{"compound": "monoclinic C8H10N2", "space_group": "P2_1/c, monoclinic", "method": "non-SCC DFTB+LJ (tight binding)", "remark": "doubtful", "mh* (harmonic average over directions) [m₀]": 6.343}
{"compound": "rhombohedral Be2 Mg5 Se3 Te4", "space_group": "R3m, rhombohedral", "method": "PET-OMat-S+D3(BJ) (machine-learned potential)", "formation energy [eV per atom]": -0.8}
{"compound": "tetragonal Fe1 Hf2 Si1", "space_group": "I-4m2, tetragonal", "method": "r²SCAN", "mean NN distance [Å]": 2.516, "cell parameter a [Å]": 3.650, "c lattice constant [Å]": 19.86, "shortest interatomic distance involving Fe [Å]": 2.360}
{"compound": "orthorhombic Hg1 Mg1 Te3 Zn1", "space_group": "Imm2, orthorhombic", "method": "GLLB-SC", "mh* (harmonic average over directions) [m₀]": 0.245}
{"compound": "Co3Ga2Al", "space_group": "I4/mmm", "system": "I4/mmm order with 67% unlike pairs", "method": "r²SCAN", "DOS near EF (about ±0.4 eV) [states/eV per atom]": 0.549, "total-energy difference E − E(ordered P4/mmm) [meV per atom]": 0.582}
{"compound": "Zr2VNi3", "space_group": "R-3m", "method": "WC", "DOS near EF (about ±0.2 eV) [states/eV per atom]": 1.322}
{"compound": "Sc2SiSe", "space_group": "R-3m", "method": "HSE", "DOS near EF (about ±0.2 eV) [states/eV per atom]": 0.137}
{"compound": "orthorhombic C5H5NO3", "space_group": "Pnma, orthorhombic", "system": "P = 1 GPa", "method": "r2SCAN+D3(BJ)", "minimum optical phonon frequency ω_min at the Γ point (imaginary modes negative) [1/cm]": -37.53}
{"compound": "rhombohedral Ba2 La1 O6 Ta1", "space_group": "R-3, rhombohedral", "system": "+1.5% uniaxial strain parallel to [1-100]", "method": "HSE", "remark": "doubtful: the cells may differ in a second way, such as a distortion that only some of them made, so their differences needn't come from the stated change", "computed band gap Eg [eV]": 5.1}
{"compound": "rhombohedral Mg7 Se5 Te2", "space_group": "R3m, rhombohedral", "system": "-1% uniaxial strain parallel to [11-20]", "method": "HSE", "computed lowest direct bandgap [eV]": 2.387}
{"compound": "monoclinic Ba4 Mo2 O7 S1", "space_group": "C2/m, monoclinic", "method": "GGA-PBEsol", "DOS near EF (about ±0.4 eV) [states/eV per atom]": 0.406}
{"compound": "CdPtPd2", "space_group": "P4/mmm", "method": "HSE", "minimum optical phonon frequency ω_min at the Γ point (imaginary modes negative) [1/cm]": 100.1}